Compound & Case & Method & Sr effective coordination number & Mean bond length of strontium atoms [Å] & Zr effective coordination number & Mean bond length of zirconium atoms [Å] & O effective coordination number & Mean bond length of oxygen atoms [Å] \\
\hline
P21/c ZrO2 with 3.12% of the cations replaced by Sr, charge-balanced by O vacancies at 1.56% site concentration & coherent with the (001) plane of the polar phase at +2% biaxial strain, in its own most stable orientation, one SQS supercell (Zr31SrO63) & r²SCAN+rVV10 & 5.8 & 2.394 & 6.6 & 2.137 & 3.4 & 2.141 \\